First-principles data

Within rev-vdW-DF2//r2SCAN+rVV10, the etch step (*Si)2SiCl2 → the surface without it + SiCl2(g) (SiCl2 leaving; once the site has reacted with 1 HCl) on Si(111), with one H on each top Si atom (1.15 nm² cell) (remark: r2SCAN+rVV10 missed its lab check on desorption) is found to have a reaction energy including product desorption of 2.69 eV and an energy of the desorbed gaseous product relative to its adsorbed state of 0.47 eV. The reaction Hf(NEtMe)4 → C12H31HfN4* + H* (by C-H scission; Hf(NEtMe)4 = tetrakis(ethylmethylamido)hafnium) on clean W(110) (1.13 nm² supercell) was studied in rev-vdW-DF2//r2SCAN+rVV10 (remark: not checked against measurements), where its energy change of reaction from isolated reactants to adsorbed products equals -4.00 eV.